Computed values

rev-vdW-DF2 predicts that COOH adsorbed on Ru(0001) precovered with 5.9 O per nm² (1.02 nm² cell) has a nearest surface Ru distance from adsorbate O of 2.13 Å, a nearest surface Ru distance from adsorbate C of 2.08 Å, a maximum O-C bond length within the adsorbate of 1.32 Å and an adsorbate O–H bond length of 0.99 Å.